Calculated properties

HSE06 hybrid DFT run on Sn4P7N (R3) (remark: doubtful: it includes the strain energy of another functional's geometry) finished: energy of mixing from SnN2 and SnP2 in the Pa-3 structure = 66.55 meV/atom
GGA-PBEsol run on Sn2PN3 (P21, #4) (remark: doubtful: the cell and its end members may not have kept one structure) finished: energy of mixing from SnN2 and SnP2 in the Pa-3 structure = 125.6 meV/atom